compound & theory & result \\
\hline
P for Ge in plane 1 (site 4, with 1 Ti, 1 Ge and 2 Si as neighbours) at a contact of amorphous Ti0.50(Si,Ge)0.50 on Si0.5Ge0.5, sample 15 & r2SCAN (VASP, relaxed) & segregation energy ΔE_seg vs. bulk -0.866 eV; ΔΦBn -0.427 eV; dopant-induced volume change -2.88 Å³ \\
In for Si in plane 2 (site 4, with 1 Ti and 4 Si as neighbours) at a contact of amorphous Ti0.50Si0.50 on Si, sample 19 & PET-MAD (a learned potential, unrelaxed) & segregation energy ΔE_seg vs. bulk -0.454 eV \\
interstitial B in an amorphous Ti0.50Si0.50 contact film on Si (site 1, coordinated to 1 Ti, sample 1) & PET-MAD (a learned potential, unrelaxed) & segregation energy ΔE_seg vs. bulk 1.23 eV \\
As for Si in the film (site 1, with 1 Ti and 3 Si as neighbours) at a contact of amorphous Ti0.50Si0.50 on Si, sample 4 & HSE06+SOC & segregation energy ΔE_seg vs. bulk -0.879 eV; ΔΦBn -0.0363 eV \\
B-for-Si substitution on the amorphous side of the Ti0.33(Si,Ge)0.67/Si0.5Ge0.5 junction (sample 3, site 2, local environment: 2 Ti, 3 Ge, 1 Si) & PET-MAD (a learned potential, unrelaxed) & segregation energy ΔE_seg vs. bulk -0.304 eV \\
substitutional S on Si site 7, coordinated by 7 Ti, 2 Ge and 1 Si, in the amorphous layer at the Ti0.50(Si,Ge)0.50/Si0.5Ge0.5 interface (wide sample 3) & HSE06+SOC & segregation energy ΔE_seg vs. bulk -3.10 eV; ΔΦBn -0.00316 eV \\
Ga for Ge in the film (site 5, with 5 Ti, 1 Ge and 1 Si as neighbours) at a contact of amorphous Ti0.33(Si,Ge)0.67 on Si0.5Ge0.5, sample 2 & r2SCAN (our DFT code, unrelaxed) & segregation energy ΔE_seg vs. bulk -0.415 eV; ΔΦBn 0.0706 eV \\
Sb for Si in the film (site 10, with 7 Ti and 1 Si as neighbours) at a contact of amorphous Ti0.50Si0.50 on Si, sample 27 & r2SCAN (VASP, relaxed, spin orbit: False) & segregation energy ΔE_seg vs. bulk -0.438 eV; ΔΦBn 0.0032 eV; dopant-induced volume change 6.56 Å³ \\